First-principles data

Calculations on Hf2SSeTe2 [C2/m] with SevenNet-0 (machine-learned potential) yield a shear modulus (Hill average) of 12.30 GPa, a Young's modulus (Hill average) of 32.10 GPa, a Poisson's ratio (Hill average) of 0.305, a longitudinal speed of sound in a polycrystal of 2.478 km/s, a transverse speed of sound in a polycrystal of 1.313 km/s and an elastic Debye temperature of 143.8 K. With rigid-ion Morse (force field), we obtain for MgZnO2 [Pmn21] (under biaxial strain of +0.5% in the (001) plane) an energy relative to the unstrained cell of 0.118 meV/atom and a mean in-plane stress, positive in tension of 0.327 GPa. With non-SCC DFTB (tight binding), we obtain for SiO2 [P6222] (-3% biaxial strain in the (0001) plane) an energy relative to the unstrained cell of 10.06 meV/atom and a mean in-plane stress, positive in tension of -4.098 GPa. Calculations on Ta2W3CN4 [Amm2] ([001] axis strained by +1%, remaining dimensions unchanged) with DFT-PBEsol yield a calculated band gap of 0.00 eV. With r²SCAN+rVV10, we obtain for Si7C9 [Pmm2] (at 0.5 GPa) a lattice constant a of 6.126 Å, a lattice constant b of 6.409 Å, a lattice constant c of 5.334 Å, a density of 2.416 g/cm³, a mean distance to the nearest neighbour of 1.684 Å and a shortest distance from C to its first shell of neighbours of 1.506 Å. With hybrid DFT (HSE06), we obtain for an atomically thin sheet of HfSnSeS3 (uniaxial strain of +0.8% in the sheet plane, transverse to the shortest primitive vector) a calculated band gap of 0.94 eV. With DFT-PBE, we obtain for Li2GeTeO6 [R3] (ε_biax = -1.5% in the (11-20) plane, all other strains zero) a mean distance to the nearest neighbour of 1.910 Å, a shortest distance from Ge to its first shell of neighbours of 1.873 Å and a longest distance from Ge to its first shell of neighbours of 1.965 Å. Calculations on CuMnPO4 [Cmcm] with PBE+U yield a volume of 11.2 Å³/atom.